c-indium oxide, point defect S<sub>O</sub>
functional: DFT-HSE06
total magnetisation (charge state +2): 0 Bohr magnetons
total magnetisation (charge state 0): 0 Bohr magnetons

hexagonal LiBeSb(10-10) (P6<sub>3</sub>mc), terminated by half a plane of Li over BeSb, from the bulk band edges
functional: DFT-r2SCAN
EA: 1.9 eV

niobium tin carbide MAX phase(10-10), terminated by Sn (out of Nb<sub>2</sub>Sn) over 2 Nb (out of Nb<sub>2</sub>Sn) and 2 C
functional: DFT-r2SCAN
work function Φ: 3.7 eV

Sc2AlSi2 (P4/mbm), (110) surface, ending in half a plane of Al over Sc
functional: DFT-r2SCAN
work function Φ: 3.9 eV

triclinic C<sub>20</sub>H<sub>26</sub>CoF<sub>8</sub>N<sub>4</sub>O<sub>10</sub>(110) (P-1), terminated by half a plane of H over F (out of OFH), O (out of COH), H (out of H<sub>2</sub>N), F (out of FH<sub>2</sub>), COH (out of C<sub>2</sub>OH), O, CoC<sub>2</sub>, O, C<sub>2</sub>O (out of C<sub>2</sub>OH) and FH<sub>2</sub>, from the bulk band edges
functional: r²SCAN+rVV10
ionisation energy: 4.7 eV

TmFe₄B (thulium iron boride) (P6/mmm), (101̄1) surface, top layer a half layer of Tm, then Fe
functional: DFT-r2SCAN
change in distance of the outermost Tm atoms from the slab midplane on relaxation: -0.11 angstrom

Zr(Te<sub>1−x</sub>S<sub>x</sub>)<sub>2</sub> (x = 0.2595) (P-3m1), disordered solid solution
functional: r²SCAN+rVV10
average Zr–Te bond length: 2.91 angstrom
average Zr–S bond length: 2.57 angstrom

rock-salt strontium sulfide, point defect v<sub>Sr</sub>
functional: r²SCAN+rVV10 with HSE06 band edges
no-phonon line energy for electron trapping by the defect in charge state -1: 2.31 eV
Franck-Condon shift d<sub>FC</sub> for capture of an electron by a center of charge -1: 0.51 eV
⟨ħω⟩ (e⁻ capture, initial q = -1): 24 meV
lower-bound Huang-Rhys factor for capture of an electron by the defect with charge -1: 21.4
classical NMP barrier (e⁻ capture, initial charge state -1): 1.58 eV
emission peak energy for radiative electron capture in charge state -1: 1.80 eV

rhombohedral CdPdF<sub>6</sub> (R-3), point defect Y<sub>Cd</sub>, in the growth limit that most favours this defect
functional: r²SCAN with HSE06 band edges
remark: further charges may be stable
E<sub>f</sub>(q = +1, E<sub>F</sub> = E<sub>VBM</sub>): -1.82 eV
E<sub>f</sub>(q = 0, E<sub>F</sub> = E<sub>VBM</sub>): 0.51 eV

cubic Ca<sub>6</sub>ZrSe<sub>8</sub>(210) (Fm-3m), terminated by Se over Ca<sub>4</sub>Se<sub>2</sub>, from the bulk band edges
functional: r²SCAN+rVV10
EA: 3.1 eV

vacancy-ordered double perovskite rubidium hexabromotitanate(IV), (111) slab, terminated by RbBr<sub>3</sub> over Ti
functional: r²SCAN+rVV10
change in distance of the outermost Br atoms from the slab midplane on relaxation: 0.03 angstrom
change in distance of the outermost Rb atoms from the slab midplane on relaxation: -0.24 angstrom

orthorhombic Mg<sub>6</sub>Ge<sub>2</sub>Si(001) (Immm), terminated by Mg<sub>2</sub>Ge over Mg<sub>2</sub>Si, from the bulk band edges
functional: DFT-r2SCAN
EA: 3.6 eV

RhSbS3 (Pnma), S vacancy, site 4c at 0.17 0.25 0.49
functional: r²SCAN with HSE06 band edges
transition level ε(2+/0) measured from the VBM: 0.30 eV
transition level ε(2+/0) measured down from the CBM: 0.94 eV
transition level ε(0/2-) measured from the VBM: 0.74 eV
transition level ε(0/2-) measured down from the CBM: 0.50 eV

orthorhombic Na<sub>3</sub>AlP<sub>2</sub>(010) (Ibam), terminated by Na over P, from the bulk band edges
functional: DFT-HSE06
ionisation energy: 3.1 eV

cubic LaPt<sub>4</sub>Ge<sub>12</sub>(100) (Im-3), terminated by Ge (out of 4 Ge) over LaGe<sub>4</sub>, 4 Ge and 4 Pt
functional: DFT-r2SCAN
work function Φ: 4.1 eV

gallium phosphide (GaP), point defect Te<sub>P</sub>
functional: DFT-HSE06
remark: shallow levels aren't counted
only stable charge state: 1 e

kesterite copper magnesium tin selenide, point defect v<sub>Mg</sub>
functional: r²SCAN with HSE06 band edges
remark: further charges may be stable
transition level ε(0/-) measured from the VBM: 0.22 eV
transition level ε(0/-) measured down from the CBM: 0.75 eV
transition level ε(-/2-) measured from the VBM: 0.29 eV
transition level ε(-/2-) measured down from the CBM: 0.68 eV

tetragonal strontium trisulfide (SrS<sub>3</sub>) (P-42<sub>1</sub>m), point defect v<sub>S</sub>, 4e (0.18, 0.68, 0.47), under optimal growth conditions for forming this defect
functional: r²SCAN with HSE06 band edges
remark: further charges may be stable
E<sub>f</sub>(q = +2, E<sub>F</sub> = E<sub>VBM</sub>): 0.66 eV
E<sub>f</sub>(q = +1, E<sub>F</sub> = E<sub>VBM</sub>): 0.40 eV
E<sub>f</sub>(q = 0, E<sub>F</sub> = E<sub>VBM</sub>): 0.86 eV
E<sub>f</sub>(q = -1, E<sub>F</sub> = E<sub>VBM</sub>): 3.17 eV

Nb0.5Y0.5B2 (P6/mmm), random alloy
functional: DFT-r2SCAN
cell volume per atom: 10 A^3/atom

Sc1.875Al0.125Te3 (Fddd), random alloy
functional: r²SCAN+rVV10
average Sc–Te bond length: 2.92 angstrom
average Al–Te bond length: 2.84 angstrom

triclinic AgAuF<sub>5</sub>(01-1) (P-1), terminated by F over F and AgAuF, from the bulk band edges
functional: DFT-HSE06
ionisation energy: 9.2 eV

AgCuInGaTe4 (I-4), V on Cu's site
functional: r²SCAN+rVV10 with HSE06 band edges
transition level ε(2+/+) measured from the VBM: 0.14 eV
transition level ε(2+/+) measured down from the CBM: 0.96 eV
transition level ε(+/0) measured from the VBM: 1.04 eV
transition level ε(+/0) measured down from the CBM: 0.06 eV

Ruddlesden–Popper Sr<sub>3</sub>Ti<sub>2</sub>O<sub>7</sub>, point defect Ti<sub>i</sub>
functional: DD-RSH-CAM
transition level ε(+/0) measured from the VBM: 4.66 eV
transition level ε(+/0) measured down from the CBM: 0.00 eV

tetragonal Al<sub>2</sub>TeSe<sub>2</sub>(110) (I4<sub>1</sub>md), terminated by half a plane of Se over Al, from the bulk band edges
functional: DFT-HSE06
ionisation energy: 6.0 eV

NiSi2P3 (Imm2), (031) surface, ending in P over 2 P and, on the other side, ending in NiSi2 over 2 P
functional: DFT-r2SCAN
surface energy averaged over both terminations: 0.96 J m-2
mean direction-averaged surface stress (tensile positive): 0.5 N/m

α-dibismuth trimolybdenum dodecaoxide(010), terminated by O over 5 O
functional: DFT-r2SCAN
change in distance of the outermost O atoms from the slab midplane on relaxation: 0.02 angstrom

tetragonal barium trisulfide (BaS<sub>3</sub>) (P-42<sub>1</sub>m), point defect Cl<sub>S</sub>, 4e (0.18, 0.68, 0.48)
functional: r²SCAN+rVV10 with HSE06 band edges
transition level ε(0/-) measured from the VBM: 1.18 eV
transition level ε(0/-) measured down from the CBM: 1.29 eV

orthorhombic Fe<sub>3</sub>Co(101) (Immm), terminated by Fe over Fe and Co
functional: DFT-r2SCAN
work function Φ: 3.8 eV

orthorhombic red lead (Pb<sub>3</sub>O<sub>4</sub>) (Pbam), (010) slab, terminated by Pb (out of PbO) over O (out of PbO) and O, from the bulk band edges
functional: DFT-r2SCAN
ionisation energy: 4.3 eV

Cs2I4O11 (P21/c), S on O's site, site 4e at 0.4 0.03 0.61
functional: r²SCAN with HSE06 band edges
remark: further charges may be stable
unpaired electron count at charge +4: 2
unpaired electron count at charge +2: 0.00
unpaired electron count at charge 0: 0.00

tetragonal Y<sub>2</sub>Be<sub>2</sub>GeO<sub>7</sub>(101) (P-42<sub>1</sub>m), terminated by Y over O, from the bulk band edges
functional: DFT-HSE06
EA: 1.1 eV

triclinic HfTi<sub>3</sub>O<sub>8</sub> (P-1), point defect Sm<sub>Hf</sub>
functional: r²SCAN with HSE06 band edges
remark: 4f levels left out
transition level ε(0/-) measured from the VBM: 0.99 eV
transition level ε(0/-) measured down from the CBM: 3.07 eV